Calculated properties

At the HSE06 level, Ca2Mn2VO8 (space group C2) shows a mean distance from V to its 4 nearest neighbours of 1.851 Å and a mean distance from Mn to its 4 nearest neighbours of 1.875 Å.
According to HSE06, Ca2V3O8 (space group C2/m, monoclinic) has a mean distance from V to its 4 nearest neighbours of 1.868 Å.